Calculated properties

With HSE, we obtain for the scandium-vacancy pair (Sc<sub>Ga</sub>–V<sub>Ga</sub>) in wurtzite GaN (No. 186) (charge -1, spin 1, about Cs symmetry, nucleus: Ga with 4 N at 1.88 to 1.97 Å, 3.85 Å from the atom with the most spin) (remark: the isotropic part lacks core polarization) an isotropic hf interaction constant a of ⁶⁹Ga of -4.57 MHz and an axial hyperfine coupling constant b of ⁶⁹Ga (with A∥ = a + 2b) of 0.20 MHz.